First-principles data

- Sb2S2Te, sheet, two layers, parallel, S over Sb: r2SCAN+rVV10 ionization energy 6.0 eV
- ordered Ba0.5Sr0.5Se0.25S0.25Te0.5 (Pmm2), 1:1 superlattice: DFT-r2SCAN (remark: doubtful) electron effective mass 0.40 electron masses
- TaNb<sub>2</sub>WGa<sub>2</sub> (P4mm, #99), SL with (m, n) = (1, 1): DFT-PBEsol volume 16 Å³ per atom
- Pt2Mo-type VNi<sub>2</sub>: DFT-PBEsol elastic Debye temperature 512.2 K
- MnFeCo<sub>6</sub>Ga<sub>4</sub> (Cmmm, #65), SL with (m, n) = (1, 1): DFT-PBEsol volume 11 Å³ per atom
- NbTaGa (P6<sub>3</sub>/mmc, #194): SevenNet-0 (machine-learned potential) elastic constant C44 16.75 GPa, highest zone-centre vibration of the computed cell 218.3 cm⁻¹, Poisson's ratio (Hill average) 0.434, longitudinal speed of sound in a polycrystal 4.223 km/s, transverse speed of sound in a polycrystal 1.437 km/s, elastic Debye temperature 188.6 K
- In4HgSeS2 (P2/m): PET-MAD-S 1.6 (machine-learned potential) formation energy -0.4 eV per atom
- CsAg<sub>2</sub>IBrCl (Amm2, #38), SL with (m, n) = (1, 1): DFT-r2SCAN formation energy -1.1 eV per atom